Computed values

Y4Sb3Te (Pmmm)
functional: r2SCAN
superconducting temperature at other mu star (0.10): 0.00 K
superconducting temperature at other mu star (0.16): 0.00 K